DFT results

HSE06//r2SCAN+rVV10 predicts that the removal of one surface atom as InH3(g) on InP (110) surface, bare before adsorption, with 2.7 × 10¹⁴ H atoms/cm² adsorbed (surface area of 1.47 nm² per cell) (remark: not checked against measurements; an upper bound) has a removal energy at the easiest site found, with any ligands taken from the surface of 3.69 eV.
RPBE//r2SCAN+rVV10 predicts that the removal of one surface atom as AlCl3(g) on surface of amorphous Al2O3, initially clean, with HCl adsorbed at an areal density of 14.4 nm⁻² (surface area of 1.11 nm² per cell) (remark: not checked against measurements; a rebuilt layer, which a real surface needn't reach; an upper bound; one patch of a glass that a learned potential made) has a removal energy at the easiest site found, with any ligands taken from the surface of 0.60 eV.
rev-vdW-DF2//r2SCAN+rVV10 gives the removal of one surface atom as GeI(g) on Si0.5Ge0.5(100)-2×1 with one H per dimer atom, post-replacement of 1.6 H/nm² with I (surface area of 1.23 nm² per cell) (remark: not checked against measurements; an upper bound; one random arrangement of the alloy) a removal energy at the easiest site found, with any ligands taken from the surface of 4.78 eV.
RPBE//r2SCAN+rVV10 gives the removal of one surface atom as RuO2Cl2(g) on Ru(0001), with a quarter layer of O in hcp hollows (2×2), after adsorbing 7.9 Cl per nm² (1.01 nm² cell) (remark: not checked against measurements; an upper bound) a removal energy at the easiest site found, with any ligands taken from the surface of 2.87 eV.
rev-vdW-DF2//r2SCAN+rVV10 predicts that the removal of one surface atom as SiF3(g) on Si(110) bearing one H per top Si atom, following adsorption of 2.4 HF per nm² (surface area of 1.25 nm² per cell) (remark: not checked against measurements; a rebuilt layer, which a real surface needn't reach; an upper bound) has a removal energy at the easiest site found, with any ligands taken from the surface of 3.04 eV.
r2SCAN+rVV10 predicts that the removal of one surface atom as Ge(g) on bare Ge(100) slab with p(2×2) buckled dimer rows (surface area of 1.28 nm² per cell) (remark: not checked against measurements; an upper bound) has a removal energy at the easiest site found, with any ligands taken from the surface of 5.17 eV.
HSE06//r2SCAN+rVV10 gives the removal of one surface atom as HfF4(g) on amorphous HfO2 with F (rearranged, 5.0 HF adsorbed per nm²) (surface area of 1.20 nm² per cell) (remark: not checked against measurements; a rebuilt layer, which a real surface needn't reach; an upper bound; one patch of a glass that a learned potential made) a removal energy at the easiest site found, with any ligands taken from the surface of 3.67 eV.
RPBE//r2SCAN+rVV10 gives the removal of one surface atom as AlO(g) on initially bare Al(110), after adsorbing 8.9 O per nm² (0.90 nm² cell) (remark: not checked against measurements; a rebuilt layer, which a real surface needn't reach; an upper bound) a removal energy at the easiest site found, with any ligands taken from the surface of 4.97 eV.
rev-vdW-DF2//r2SCAN+rVV10 predicts that the removal of one surface atom as CuI(g) on I-covered Cu(110) at a coverage of 5.6 I atoms/nm², starting from the clean surface (surface area of 0.72 nm² per cell) (remark: not checked against measurements; an upper bound) has a removal energy at the easiest site found, with any ligands taken from the surface of 3.77 eV.
RPBE//r2SCAN+rVV10 gives the removal of one surface atom as CO2(g) on 4H-SiC(0001), with one H on each top Si atom, after adsorbing 2.0 O per nm² (0.98 nm² cell) (remark: not checked against measurements; a rebuilt layer, which a real surface needn't reach; an upper bound; on the hexagonally stacked one of this polytype's two terraces) a removal energy at the easiest site found, with any ligands taken from the surface of 5.70 eV.
rev-vdW-DF2//r2SCAN+rVV10 gives the removal of one surface atom as H2O(g) on reconstructed fluorinated β-Ga2O3(010) with terminal and bridging F after adsorption of 5.8 HF/nm² (surface area of 1.37 nm² per cell) (remark: not checked against measurements; a rebuilt layer, which a real surface needn't reach; an upper bound) a removal energy at the easiest site found, with any ligands taken from the surface of 1.24 eV.
RPBE//r2SCAN+rVV10 gives the removal of one surface atom as SO2(g) on monolayer MoS2, after adsorbing 8.6 O per nm² (1.40 nm² cell) (remark: not checked against measurements; a rebuilt layer, which a real surface needn't reach; an upper bound; its electronic state is in doubt) a removal energy at the easiest site found, with any ligands taken from the surface of -0.53 eV.
r2SCAN+rVV10 predicts that the removal of one surface atom as NH3(g) on AlN(10-10), with one NH2 on each top Al and one H on each top N, after adsorbing 4.3 HF per nm² (surface area of 0.93 nm² per cell) (remark: not checked against measurements; an upper bound) has a removal energy at the easiest site found, with any ligands taken from the surface of 0.54 eV.
r2SCAN+rVV10 predicts that the removal of one surface atom as H2O(g) on initially bare wurtzite ZnO(10-10), after adsorbing 4.5 H per nm² (1.34 nm² cell) (remark: not checked against measurements; an upper bound) has a removal energy at the easiest site found, with any ligands taken from the surface of 1.59 eV.
r2SCAN+rVV10 gives the removal of one surface atom as SiF4(g) on siloxane-bridged (0001) surface of α-quartz SiO2, initially bare, after substitution of 2 F for each of 7.0 O atoms per nm² (surface area of 1.44 nm² per cell) (remark: not checked against measurements; a rebuilt layer, which a real surface needn't reach; an upper bound) a removal energy at the easiest site found, with any ligands taken from the surface of 1.87 eV.
rev-vdW-DF2//r2SCAN+rVV10 predicts that the removal of one surface atom as TiF4(g) on originally adsorbate-free (101) facet of anatase TiO2 after an uptake of 3.4 HF per nm² (surface area of 1.16 nm² per cell) (remark: not checked against measurements; a rebuilt layer, which a real surface needn't reach; an upper bound) has a removal energy at the easiest site found, with any ligands taken from the surface of 4.27 eV.
HSE06//r2SCAN+rVV10 gives the removal of one surface atom as NH3(g) on β-Si3N4(0001) with 6.0 F and 6.0 NH per nm², after adsorbing 5.3 HF per nm² (1.50 nm² cell) (remark: not checked against measurements; a rebuilt layer, which a real surface needn't reach; an upper bound) a removal energy at the easiest site found, with any ligands taken from the surface of 0.69 eV.
rev-vdW-DF2//r2SCAN+rVV10 predicts that the removal of one surface atom as Pt(g) on O-covered Pt(111) at a coverage of 22.5 O atoms/nm², starting from the clean surface (surface area of 0.80 nm² per cell) (remark: not checked against measurements; a rebuilt layer, which a real surface needn't reach; an upper bound) has a removal energy at the easiest site found, with any ligands taken from the surface of 5.22 eV.
r2SCAN+rVV10 gives the removal of one surface atom as TaCl5(g) on Cl/c-TaN(100) (cubic phase) with 7.8 Cl atoms nm⁻² adsorbed on the originally clean surface (surface area of 0.77 nm² per cell) (remark: not checked against measurements; an upper bound; r2SCAN+rVV10's magnetism here may be an artefact; the starting surface has a lower form) a removal energy at the easiest site found, with any ligands taken from the surface of 5.38 eV.
RPBE//r2SCAN+rVV10 gives the removal of one surface atom as Ni(g) on Cl/NiSi(010) (coverage 14.2 atoms nm⁻², clean starting surface, Pnma cell with b shortest) (surface area of 1.13 nm² per cell) (remark: not checked against measurements; a rebuilt layer, which a real surface needn't reach; an upper bound; the starting surface has a lower form) a removal energy at the easiest site found, with any ligands taken from the surface of 4.50 eV.
rev-vdW-DF2//r2SCAN+rVV10 predicts that the removal of one surface atom as RhO2(g) on O-covered Rh(100) at a coverage of 3.5 O atoms/nm², starting from the clean surface (surface area of 1.15 nm² per cell) (remark: not checked against measurements; an upper bound) has a removal energy at the easiest site found, with any ligands taken from the surface of 6.73 eV.
RPBE//r2SCAN+rVV10 gives the removal of one surface atom as ZnF2(g) on initially bare amorphous InGaZnO4, after adsorbing 7.7 HF per nm² (1.16 nm² cell) (remark: not checked against measurements; a rebuilt layer, which a real surface needn't reach; an upper bound; one patch of a glass that a learned potential made) a removal energy at the easiest site found, with any ligands taken from the surface of 1.68 eV.
r2SCAN+rVV10 gives the removal of one surface atom as ZrCl4(g) on initially bare monoclinic ZrO2(-111), after adsorbing 5.3 HCl per nm² (1.33 nm² cell) (remark: not checked against measurements; a rebuilt layer, which a real surface needn't reach; an upper bound) a removal energy at the easiest site found, with any ligands taken from the surface of 6.34 eV.